First-principles data

Sr on the Ga site in β-gallium oxide [C2/m, no. 12] (6-fold O-coordinated Ga site, mean distance 2.00 Å, total magnetic moment 2 μB for q = +1 and 1 μB for q = 0, metastable configuration for q = 0) was studied in DD-r²SCAN (remark: the same atoms are lower as another defect; such values missed their lab check), where its vertical emission energy if radiative (electron capture at charge +1) equals 2.79 eV and its vertical photoionization energy (electron release from charge 0) equals 5.39 eV. Within HSE, the C–Si complex (C(O)–Si(Hf)) in monoclinic hafnium oxide (4-fold Hf-coordinated O site, mean distance 2.20 Å, total magnetic moment 0 μB for q = +2 and 1 μB for q = +1, metastable configuration for q = +2) (remark: it has rearranged away from the named sites; one charge is never the lowest (negative U); the host also self-traps holes; such energies were too low in their lab check) is found to have a vertical emission energy if radiative (hole capture at charge +1) of 1.14 eV and a vertical photoionization energy (hole release from charge +2) of 3.65 eV. Zn on the Al site in corundum (alumina) (M_tot = 1 μ_B at q = 0, M_tot = 0 μ_B at q = -1) was studied in HISS (remark: such values missed their lab check), where its vertical emission energy if radiative (electron capture at charge 0) equals 6.41 eV, its vertical photoionization energy (electron release from charge -1) equals 9.12 eV, its vertical emission energy if radiative (hole capture at charge -1) equals 0.32 eV and its vertical photoionization energy (hole release from charge 0) equals 3.03 eV. The Al–In complex (Al(Si)–In(Si)) in c-silicon (M_tot = 0 μ_B at q = 0, M_tot = 1 μ_B at q = -1) was studied in DD-r²SCAN (remark: such values missed their lab check), where its vertical emission energy if radiative (electron capture at charge 0) equals 0.37 eV, its vertical photoionization energy (electron release from charge -1) equals 0.76 eV, its vertical emission energy if radiative (hole capture at charge -1) equals 0.39 eV and its vertical photoionization energy (hole release from charge 0) equals 0.78 eV.